Calculated properties

RPBE ΔSCF on r2SCAN+rVV10 geometries predicts that a surface W atom (bonded to 10 W, and to Mo of the adsorbate; level with the adsorbate-free surface's top heavy atom; one of 2 alike) beside the adsorbed product of the step MoCl3* → MoCl2* + Cl* (earlier: MoCl5 dissociates at its bond to Cl, then the fragment gives Cl to the face) on clean W(110) (surface coverage 0.88 nm⁻²) (remark: its lab check passed, but had no case like this; one Cl had left the Mo atom beforehand, which the equation doesn't show; the product may have lower forms) has a binding energy of the W 4f7/2 photoemission line (zero at the Fermi level, calibrated using one measured line) of 31.04 eV and a ΔBE(W 4f7/2) vs. the substrate peak of -0.35 eV.